First-principles data

DFT-PBEsol run on SnSi2C3 (Imm2) finished: formation energy = 0.12 eV/atom
DFT-PBEsol run on Nb4MoN5 (Amm2, No. 38) (remark: without LO-TO splitting) finished: highest zone-center phonon frequency = 584 cm-1
evGW0@PBEsol run on CaPdF6 (Fm-3m, No. 225) finished: theoretical smallest direct gap = 6.774 eV
PBEsol+DMFT run on TiWVC3 (P3m1) finished: largest lasting moment of a d shell in the paramagnet = 0.191 μB, largest instantaneous moment of a d shell = 1.747 μB, mass enhancement of the quasiparticles = 1.127
HSE06+D3 run on SiSe2 (P-3m1, No. 164) finished: highest zone-centre vibration of the computed cell = 488.4 cm⁻¹
DFT-r2SCAN run on MnPtCu2 (I4/mmm, No. 139), uniaxial strain ∥ [110]: +3% finished: mean transverse strain = -1.011 %
DFT-PBEsol run on Ti2V2GeSi (P4mm) finished: volume = 14.4 Å³/atom
r2SCAN+D3(BJ) run on Sb4Se3 (R-3m, No. 166), uniaxial strain ∥ [1-100]: +2% (remark: without LO-TO splitting) finished: highest zone-center phonon frequency = 197 cm-1